First-principles data

Formula	Symmetry	Functional	Result
MoGeC2	P3m1, #156	r²SCAN	volume 12.4 Å³/atom
NbTa2	C2/m, #12	HSE	density of states within about 0.4 eV of the Fermi level 1.117 states/eV per atom